| formula | space group | experiment | theory | shear modulus [GPa] | Young's modulus [GPa] |
|---|---|---|---|---|---|
| monoclinic Ca₃Cl₁₂Ge₂ | C2/m | - | r2SCAN+rVV10 | 7 | 17 |
| monoclinic ordered NaIn₀.₅Al₀.₅Sn₂ | P2₁ | - | DFT-r2SCAN | 23 | 57 |
| VBO4 | I-4 | - | r2SCAN+U | 25 | 53 |
| hexagonal BeLiP | P6₃mc | - | DFT-r2SCAN | 75 | 173 |
| trigonal BrHfK₂Te₂ | P-3m1 | - | r2SCAN+rVV10 | 18 | 46 |
| B3O2F5 | P21/c | - | DFT-r2SCAN | 16 | 38 |
| tetragonal ordered Ga₀.₂Al₀.₈ | I4/mmm | - | DFT-r2SCAN | 28 | 76 |
| anticotunnite Li₂O | - | Li2O (Fm-3m): Young's modulus = 140 GPa (ceramic) | DFT-r2SCAN | 51 | 126 |
| monoclinic IO₆Si₃ | C2/m | - | DFT-r2SCAN | 21 | 57 |
| Cs3CuSiTe3Se | Cm | - | DFT-r2SCAN | 7 | 18 |
| monoclinic ordered Mg₀.₅Zn₀.₅GeAs₂ | C2 | - | r2SCAN+rVV10 | 35 | 90 |
| Y2Ti3O9 | P21/c | - | DFT-r2SCAN | 95 | 244 |
| hexagonal PtS₂ | P6₃mc | - | r2SCAN+rVV10 | 30 | 76 |
| Ni3GeTe2 | P63/mmc | - | r2SCAN+rVV10 | 23 | 61 |
| rhombohedral Ru₃Sb₂Zr₂ | R3m | - | DFT-r2SCAN | 89 | 230 |
| trigonal C₂Hf₃Zr₂ | P3m1 | - | DFT-PBEsol | 72 | 183 |
| Ti9B2N8 | R-3m | - | DFT-r2SCAN | 206 | 499 |
| orthorhombic CuGaSiY | Cmcm | - | DFT-r2SCAN | 72 | 177 |
| Ag3Zn5Al3 | P3m1 | - | DFT-r2SCAN | 40 | 106 |
| rhombohedral Ga₂PtTe₇V₂ | R3m | - | r2SCAN+D4 | 19 | 49 |
| cubic La₂O₄Y | Fd-3m | - | DFT-r2SCAN | 29 | 81 |
| cubic AuRa | Pm-3m | - | DFT-r2SCAN | 12 | 33 |
| monoclinic BrNdS | P2₁/c | - | DFT-r2SCAN | 21 | 54 |
| orthorhombic Mg₅PdY | Cmcm | - | DFT-r2SCAN | 23 | 61 |
| Pb3Ga4Al6GeO20 | C2/m | - | DFT-r2SCAN | 62 | 159 |
| monoclinic Al₃Te₅ | P2₁/c | - | DFT-r2SCAN | 15 | 36 |
| trigonal Ba₆K₂Pt₃ | P-3m1 | - | r2SCAN+rVV10 | 5 | 12 |
| β-I₂Pt | - | - | DFT-r2SCAN | 7 | 18 |
| monoclinic AlCuF₅ | C2/c | - | r2SCAN+U | 43 | 105 |
| tetragonal O₆Pb₂SnTi | P4mm | - | DFT-r2SCAN | 59 | 154 |
| trigonal AgPt₂Sn₃Th₂Tm | P3m1 | - | r2SCAN+rVV10 | 45 | 118 |
| tetragonal GeMn₂ | P4/nmm | - | DFT-r2SCAN | 54 | 138 |